monoclinic Ta2Nb3WC6 in C2/m / PET-OMAD-S (machine-learned potential) (remark: without LO-TO splitting) / highest zone-center phonon frequency 683 cm⁻¹